Task: estimate the r2SCAN result for PtPd2Mg8 [Immm, no. 71].
Answer: density 4.98 g/cm³, signed distance to the hull of all other phases (positive above) 32 meV/atom, atomisation energy per atom 3.00 eV per atom and Fermi-level density of states 0.28 per eV per atom

Q: What does r2SCAN give for CdCa4O5 [C2/m, no. 12]?
A: The density is 4.31 g/cm³, the signed distance to the hull of all other phases (positive above) is 0 meV/atom and the atomisation energy per atom is 5.20 eV per atom.

Task: estimate the r2SCAN+U result for γ-Ti3O5 [C2/c].
Answer: density 4.26 g/cm³ and signed distance to the hull of all other phases (positive above) 14 meV/atom
When Ti3O5 (C2/c) is measured, the density is 4.35 g/cm³ (γ, monoclinic, X-ray density).

Task: estimate the r2SCAN+rVV10 result for lanthanum scandate [Imma, no. 74].
Answer: density 5.84 g/cm³ and atomisation energy per atom 7.28 eV per atom
As measured, LaScO3 (perovskite, Pnma) has a density of 5.786 g/cm³ (from unit-cell volume).

Q: What does r2SCAN+U give for serrabrancaite (MnPO4·H2O)?
A: The density is 3.13 g/cm³ and the signed distance to the hull of all other phases (positive above) is -35 meV/atom.

Q: What does r2SCAN+rVV10 give for Cs2GeBr6 [Fm-3m, no. 225]?
A: The density is 4.53 g/cm³ and the atomisation energy per atom is 2.92 eV per atom.

Task: estimate the r2SCAN result for AlLaH6 [R-3m, no. 166].
Answer: density 3.69 g/cm³, signed distance to the hull of all other phases (positive above) -52 meV/atom and atomisation energy per atom 3.12 eV per atom

Task: estimate the r2SCAN result for post-perovskite alumina.
Answer: density 4.14 g/cm³, signed distance to the hull of all other phases (positive above) 294 meV/atom and atomisation energy per atom 6.16 eV per atom
Experimentally, Al2O3 (phase not stated) has a density of 3.98 g/cm³ and a cohesive energy of 6.389 eV per atom (atomization enthalpy at 298 K, thermochemical cycle).

Task: estimate the r2SCAN result for Cu2MgSe2 [P-3m1].
Answer: density 5.78 g/cm³ and atomisation energy per atom 3.52 eV per atom

Task: estimate the r2SCAN result for MgScCrS4 [Imma].
Answer: density 2.93 g/cm³, signed distance to the hull of all other phases (positive above) 27 meV/atom and atomisation energy per atom 4.62 eV per atom

Q: What does r2SCAN give for Sr4As2O [I4/mmm]?
A: The density is 4.46 g/cm³, the signed distance to the hull of all other phases (positive above) is -41 meV/atom and the atomisation energy per atom is 4.10 eV per atom.

Q: What does r2SCAN+rVV10 give for In2Te [Pnma, no. 62]?
A: The density is 6.14 g/cm³, the signed distance to the hull of all other phases (positive above) is 116 meV/atom, the atomisation energy per atom is 2.78 eV per atom and the Fermi-level density of states is 0.21 per eV per atom.
Experimentally, In2Te (phase not stated) has a density of 6.47 g/cm³.